tetragonal Ga<sub>4</sub>InNaSe<sub>8</sub> (space group P-42m, No. 111)
functional: DFT-PBEsol
remark: without LO-TO splitting
maximum zone-center phonon frequency (no LO-TO splitting): 295 cm^-1

orthorhombic GeHfRu (space group Pnma, No. 62), (100) plane strained biaxially by +1%
functional: DFT-HSE06
density of states N(E) averaged over approximately E<sub>F</sub> ± 0.4 eV: 0.174 states/eV per atom

rhombohedral CdHg<sub>3</sub>Se<sub>7</sub>Zn<sub>3</sub> (space group R3m, No. 160)
functional: Stillinger-Weber (force field)
elastic modulus C<sub>44</sub>: 19.20 GPa
ν<sub>H</sub>: 0.320
longitudinal acoustic velocity (polycrystalline average): 3.651 km s⁻¹
polycrystalline transverse sound velocity: 1.879 km s⁻¹
Θ<sub>D</sub> (elastic): 212.6 K

MgNbNi2 (space group Fm-3m)
functional: DFT-PBEsol
elastic modulus C<sub>44</sub>: 76.74 GPa
ν<sub>H</sub>: 0.335
longitudinal acoustic velocity (polycrystalline average): 5.811 km s⁻¹
polycrystalline transverse sound velocity: 2.895 km s⁻¹
Θ<sub>D</sub> (elastic): 404.3 K

tetragonal C<sub>2</sub>CaCoOs (space group I-4m2, No. 119)
functional: DFT-HSE06
density of states N(E) averaged over approximately E<sub>F</sub> ± 0.2 eV: 0.243 states/eV per atom
modulus of rigidity (Hill average): 47.87 GPa
aggregate Young's modulus Y (VRH): 128.7 GPa
elastic modulus C<sub>11</sub>: 342.6 GPa
elastic modulus C<sub>12</sub>: 162.5 GPa
elastic modulus C<sub>13</sub>: 39.68 GPa

chalcopyrite BCuSe<sub>2</sub>, at p = 12 GPa
functional: MS-PBEl
effective mass of electrons: 0.40 m₀

hexagonal Co<sub>3</sub>GeHf<sub>2</sub> (space group P6<sub>3</sub>/mmc, No. 194)
functional: SevenNet-0 (machine-learned potential)
elastic modulus C<sub>44</sub>: 45.56 GPa
ν<sub>H</sub>: 0.362
longitudinal acoustic velocity (polycrystalline average): 4.733 km s⁻¹
polycrystalline transverse sound velocity: 2.204 km s⁻¹
Θ<sub>D</sub> (elastic): 305.6 K

monoclinic MoO<sub>2</sub> (molybdenum dioxide) (space group C2/m, No. 12)
functional: DFT-PBEsol
density of states N(E) averaged over approximately E<sub>F</sub> ± 0.2 eV: 0.481 states/eV per atom
near-E<sub>F</sub> spin polarization: 9.07 %
maximum spin magnetic moment on a single atom: 1.803 Bohr magnetons
energy difference ΔE with respect to the Pa-3 phase: -4.45 meV/atom

Ba2AgAuIn (space group Imm2), +1.2% uniaxial strain along [010]
functional: DFT-r2SCAN
V/N: 31.2 Å³/atom

tetragonal GaIn<sub>3</sub>Pt<sub>4</sub> (space group I4/mmm, No. 139)
functional: PET-OMAD-S (machine-learned potential)
lowest zone-centre optic mode frequency (negative when imaginary): 24.67 cm^-1

trigonal NbScTa (space group P3m1, No. 156)
functional: MACE-MPA-0 (machine-learned potential)
remark: without LO-TO splitting
maximum zone-center phonon frequency (no LO-TO splitting): 150 cm^-1

trigonal AlLuSi<sub>2</sub> (space group P-3m1, No. 164)
functional: DFT-PBEsol
calculated bandgap energy: 0.00 eV

trigonal N<sub>2</sub>TaY (space group P3m1, No. 156), P3m1 configuration, 25% heteroatomic pairs
functional: SCAN+rVV10
density of states N(E) averaged over approximately E<sub>F</sub> ± 0.4 eV: 0.239 states/eV per atom

orthorhombic C<sub>4</sub>H<sub>6</sub>O<sub>2</sub> (space group Fdd2, No. 43), at p = 4 GPa
functional: r²SCAN+D3(BJ)
V/N: 7.6 Å³/atom

monoclinic N<sub>4</sub>Sc<sub>3</sub>V (space group P2/c, No. 13)
functional: optPBE-vdW
density of states N(E) averaged over approximately E<sub>F</sub> ± 0.4 eV: 0.360 states/eV per atom
maximum spin magnetic moment on a single atom: 1.029 Bohr magnetons

rhombohedral AlO<sub>8</sub>Sc<sub>3</sub>Zn<sub>2</sub> (space group R-3m, No. 166)
functional: DFT (LDA)
remark: doubtful: it includes the strain energy of another functional's geometry
enthalpy of formation: -3.13 eV per atom